Calculated properties

| Formula | Symmetry | Case | Functional | Remark | Substitutional energy [eV] |
|---|---|---|---|---|---|
| zinc-blende ZnS | F-43m | B substituting for Zn, 1 in 27 | r²SCAN+D3(BJ)-ATM | doubtful | 3.90 |